Computed values

* Al₄CuNi₂Co [No. 47]: DFT (PBEsol) cell length a 2.862 Å, b-axis length 5.745 Å, c-axis length 5.781 Å, mass density 6.075 g/cm³, nearest-neighbor distance averaged over all atoms 2.474 Å, shortest Co–neighbor distance in the first coordination shell 2.475 Å
* SnMgLi₂Ge₂ [No. 160], +0.8% equibiaxial strain in (0001): DFT (PBE) cell length a 4.536 Å, c-axis length 21.98 Å, mass density 3.843 g/cm³, nearest-neighbor distance averaged over all atoms 2.687 Å, shortest Sn–neighbor distance in the first coordination shell 2.680 Å, distance from tin to the furthest atom in its first coordination sphere 3.324 Å
* CdZnO2 [Cm], +0.5% uniaxial strain along [010]: DFT (PBE) cell length a 11.37 Å, b-axis length 3.427 Å, c-axis length 5.998 Å, mass density 6.052 g/cm³, nearest-neighbor distance averaged over all atoms 2.052 Å, shortest O–neighbor distance in the first coordination shell 1.985 Å
* AlCuO₂ [No. 107], under 8 GPa pressure: r2SCAN+D3(BJ) cell length a 3.675 Å, c-axis length 6.577 Å, mass density 4.581 g/cm³, nearest-neighbor distance averaged over all atoms 1.881 Å, average nearest-neighbor distance at the 4-coordinate Al site 1.850 Å; vs measured: AlCuO2 (rhombohedral, R-3m) at ambient pressure: density = 5.104 g/cm³ (X-ray)
* BaSrZr2S6 [P-6m2], at 2 GPa: DFT (PBE) cell length a 6.747 Å, c-axis length 6.162 Å, mass density 4.099 g/cm³, nearest-neighbor distance averaged over all atoms 2.712 Å, shortest Ba–neighbor distance in the first coordination shell 3.375 Å, distance from barium to the furthest atom in its first coordination sphere 3.604 Å
* CdF₂ [No. 136], under 2.5 GPa pressure: DFT (PBEsol) cell length a 5.050 Å, c-axis length 3.506 Å, mass density 5.586 g/cm³, nearest-neighbor distance averaged over all atoms 2.193 Å, average nearest-neighbor distance at the 6-coordinate Cd site 2.218 Å; vs measured: CdF2 (Fm-3m) at ambient pressure: density = 6.33 g/cm³ (298 K)
* Pd₂TeSe₃ [No. 4], +0.5% strain applied along the [001] axis: DFT (PBEsol) cell length a 6.246 Å, b-axis length 6.239 Å, c-axis length 6.297 Å, mass density 7.816 g/cm³, nearest-neighbor distance averaged over all atoms 2.565 Å, shortest Se–neighbor distance in the first coordination shell 2.546 Å
* FeCu₃K₄F₁₂ [No. 38]: PBE+U cell length a 4.039 Å, b-axis length 8.377 Å, c-axis length 16.92 Å